Simulation summary

## reaction Si2H6* → 2 SiH3* on Ni-terminated δ-Ni2Si(100) (axes b < a < c) precovered with 2.9 CH2CHCH2 per nm², slab cell with a surface area of 1.05 nm²
RPBE//rev-vdW-DF2 results
remark: the layer rearranges into a higher form than its reference, and a lower one may exist; only an estimate, as no saddle converged
activation barrier for the back reaction starting from separately adsorbed products: 1.13 eV
apparent activation energy relative to the gas-phase reactant: 0.29 eV